Computed values

compound, system, theory, remark, binding energy (positive if bound) relative to interstitial F 5.8 Å into the amorphous In2O3 (Fermi level at the VBM of amorphous In2O3) [eV], binding energy (positive if bound) relative to interstitial F 5.8 Å into the amorphous In2O3 (Fermi level at mid-gap of amorphous In2O3) [eV]
N on O's site with added F near the interface of amorphous HfO2 on amorphous In2O3, 2.3 Å into the amorphous In2O3 from interface 1, hybrid DFT (HSE06), one site in one model; includes a wider rearrangement of the stack; an unsure charge correction; its depth differs with its charge; not checked against measurements, 1.85, 1.85